Calculated properties

| Formula | Symmetry | System | Theory | Remark | Result |
|---|---|---|---|---|---|
| cubic cesium germanium iodide | - | (1 1 0) facet | r²SCAN | perhaps lowered by a distortion | surface energy 0.09 J m⁻² |
| Ti4MoNi3 | Pmma | - | r²SCAN | - | calculated bandgap energy 0.00 eV |
| Mg2(SO4)S | C2/m | - | r2SCAN+rVV10 | - | mean atomic volume 13.3 Å^3/atom |
| ZrMo2O5 | Cmcm | - | r²SCAN | - | mean atomic volume 12.8 Å^3/atom |
| AuSn5Ge | Pm | - | r²SCAN | - | E_form 0.00 eV/atom |
| Li2AlBO4 | I-4 | - | r²SCAN | - | magnetic moment 0.00 μB/atom |
| CaCl2F8 | C2/c | - | r²SCAN | - | mass per unit volume 2.64 g/cc; decomposition energy (negative if stable) 23 meV atom⁻¹; cohesive energy (E_coh) 2.69 eV/atom |
| Ti2ON2 | Iba2 | - | r2SCANh | - | E_form -2.18 eV/atom |